Simulation summary

At the r²SCAN level, apatite-type Ba₂La₃Si₃O₁₂F shows a frequency ω of the strongest infrared-active mode of 905 cm-1, an absolute infrared intensity of the most intense band of 5169 km/mol, a summed IR intensity ΣI_IR of 15095 km/mol and a highest longitudinal-optic (LO) polar mode frequency of 984 cm-1. At the r²SCAN level, CaGe₄O₉ (C2, #5) shows a frequency ω of the strongest infrared-active mode of 749 cm-1, an absolute infrared intensity of the most intense band of 1590 km/mol, a summed IR intensity ΣI_IR of 9401 km/mol and a highest longitudinal-optic (LO) polar mode frequency of 937 cm-1. According to r2SCAN+rVV10 and HSE06, AgBi₂F₁₂ (P1̄, #2) has a frequency ω of the strongest infrared-active mode of 436 cm-1, an absolute infrared intensity of the most intense band of 562 km/mol, a summed IR intensity ΣI_IR of 2664 km/mol and a highest longitudinal-optic (LO) polar mode frequency of 614 cm-1. According to r²SCAN, Ho₂SiO₄S (Pbcm, #57) has a frequency ω of the strongest infrared-active mode of 962 cm-1, an absolute infrared intensity of the most intense band of 924 km/mol, a summed IR intensity ΣI_IR of 5909 km/mol and a highest longitudinal-optic (LO) polar mode frequency of 1022 cm-1. At the r2SCAN and PBEsol+U level, Sr₃Cu₂Fe₂O₅Se₂ (I4/mmm, #139) shows a frequency ω of the strongest infrared-active mode of 276 cm-1, an absolute infrared intensity of the most intense band of 3558 km/mol, a summed IR intensity ΣI_IR of 10553 km/mol and a highest longitudinal-optic (LO) polar mode frequency of 757 cm-1. At the r²SCAN level, K3NaTh2O6 (C2/c) shows a frequency ω of the strongest infrared-active mode of 252 cm-1, an absolute infrared intensity of the most intense band of 1392 km/mol, a summed IR intensity ΣI_IR of 7504 km/mol and a highest longitudinal-optic (LO) polar mode frequency of 558 cm-1. At the r2SCAN+rVV10 and r2SCAN level, KLaGeS₄ (P2₁, #4) shows a frequency ω of the strongest infrared-active mode of 227 cm-1, an absolute infrared intensity of the most intense band of 327 km/mol, a summed IR intensity ΣI_IR of 1948 km/mol and a highest longitudinal-optic (LO) polar mode frequency of 441 cm-1. According to r2SCAN+U and PBEsol+U, Ba₃Cr₂WO₉ (P6₃/mmc, #194) has a frequency ω of the strongest infrared-active mode of 521 cm-1, an absolute infrared intensity of the most intense band of 3772 km/mol, a summed IR intensity ΣI_IR of 16412 km/mol and a highest longitudinal-optic (LO) polar mode frequency of 726 cm-1. At the r2SCAN+U and HSE06 level, Zn₂MnTaO₆ (P1, #1) shows a frequency ω of the strongest infrared-active mode of 436 cm-1, an absolute infrared intensity of the most intense band of 999 km/mol, a summed IR intensity ΣI_IR of 10890 km/mol and a highest longitudinal-optic (LO) polar mode frequency of 800 cm-1. At the r²SCAN level, Ba6Lu2W3O18 (R-3m) shows a frequency ω of the strongest infrared-active mode of 261 cm-1, an absolute infrared intensity of the most intense band of 7102 km/mol, a summed IR intensity ΣI_IR of 31756 km/mol and a highest longitudinal-optic (LO) polar mode frequency of 852 cm-1. According to r²SCAN, SrCa2N2 (P-3m1) has a frequency ω of the strongest infrared-active mode of 366 cm-1, an absolute infrared intensity of the most intense band of 2838 km/mol, a summed IR intensity ΣI_IR of 4653 km/mol and a highest longitudinal-optic (LO) polar mode frequency of 535 cm-1. At the r²SCAN level, Li₂La₂Ti₃O₁₀ (I4/mmm, #139) shows a frequency ω of the strongest infrared-active mode of 70 cm-1, an absolute infrared intensity of the most intense band of 4214 km/mol, a summed IR intensity ΣI_IR of 25378 km/mol and a highest longitudinal-optic (LO) polar mode frequency of 888 cm-1. According to r2SCAN+rVV10 and r2SCAN, Ba4PdP2 (I-42d) has a frequency ω of the strongest infrared-active mode of 140 cm-1, an absolute infrared intensity of the most intense band of 1494 km/mol, a summed IR intensity ΣI_IR of 3999 km/mol and a highest longitudinal-optic (LO) polar mode frequency of 252 cm-1. At the r²SCAN level, Li₂Si₂O₅ (LS2) (Ccc2, #37) shows a frequency ω of the strongest infrared-active mode of 934 cm-1, an absolute infrared intensity of the most intense band of 958 km/mol, a summed IR intensity ΣI_IR of 5932 km/mol and a highest longitudinal-optic (LO) polar mode frequency of 1265 cm-1. According to r2SCAN+rVV10 and r2SCAN, KSbS2 (C2/c) has a frequency ω of the strongest infrared-active mode of 136 cm-1, an absolute infrared intensity of the most intense band of 808 km/mol, a summed IR intensity ΣI_IR of 1428 km/mol and a highest longitudinal-optic (LO) polar mode frequency of 346 cm-1. According to r2SCAN and HSE06, Ba₂CuSi₂O₇ (P4̄2₁m, #113) has a frequency ω of the strongest infrared-active mode of 886 cm-1, an absolute infrared intensity of the most intense band of 2196 km/mol, a summed IR intensity ΣI_IR of 8023 km/mol and a highest longitudinal-optic (LO) polar mode frequency of 1046 cm-1. According to r2SCAN+rVV10 and r2SCAN, SnSb₂Te₄ (R3̄m, #166) has a frequency ω of the strongest infrared-active mode of 45 cm-1, an absolute infrared intensity of the most intense band of 6639 km/mol, a summed IR intensity ΣI_IR of 7545 km/mol and a highest longitudinal-optic (LO) polar mode frequency of 162 cm-1. According to r2SCAN+rVV10 and r2SCAN, MgAl2Se4 (I-42m) has a frequency ω of the strongest infrared-active mode of 315 cm-1, an absolute infrared intensity of the most intense band of 1506 km/mol, a summed IR intensity ΣI_IR of 2284 km/mol and a highest longitudinal-optic (LO) polar mode frequency of 439 cm-1. According to r²SCAN, Ag₂Zn₂TeO₆ (C2/m, #12) has a frequency ω of the strongest infrared-active mode of 612 cm-1, an absolute infrared intensity of the most intense band of 1077 km/mol, a summed IR intensity ΣI_IR of 5165 km/mol and a highest longitudinal-optic (LO) polar mode frequency of 691 cm-1. At the r²SCAN level, Al(IO3)3 (P63) shows a frequency ω of the strongest infrared-active mode of 720 cm-1, an absolute infrared intensity of the most intense band of 2216 km/mol, a summed IR intensity ΣI_IR of 8331 km/mol and a highest longitudinal-optic (LO) polar mode frequency of 843 cm-1. At the r2SCAN+rVV10 and r2SCAN level, SrYCuTe3 (Cmcm) shows a frequency ω of the strongest infrared-active mode of 137 cm-1, an absolute infrared intensity of the most intense band of 439 km/mol, a summed IR intensity ΣI_IR of 1205 km/mol and a highest longitudinal-optic (LO) polar mode frequency of 195 cm-1. According to r2SCAN+rVV10 and r2SCAN, In₂Se₃ (diindium triselenide) (I4₁md, #109) has a frequency ω of the strongest infrared-active mode of 163 cm-1, an absolute infrared intensity of the most intense band of 256 km/mol, a summed IR intensity ΣI_IR of 730 km/mol and a highest longitudinal-optic (LO) polar mode frequency of 255 cm-1. At the r²SCAN level, Sr₃GeO₅ (I4cm, #108) shows a frequency ω of the strongest infrared-active mode of 302 cm-1, an absolute infrared intensity of the most intense band of 1187 km/mol, a summed IR intensity ΣI_IR of 5104 km/mol and a highest longitudinal-optic (LO) polar mode frequency of 825 cm-1. According to r²SCAN, CaSc₂ZrO₆ (R3, #146) has a frequency ω of the strongest infrared-active mode of 307 cm-1, an absolute infrared intensity of the most intense band of 2191 km/mol, a summed IR intensity ΣI_IR of 10946 km/mol and a highest longitudinal-optic (LO) polar mode frequency of 711 cm-1.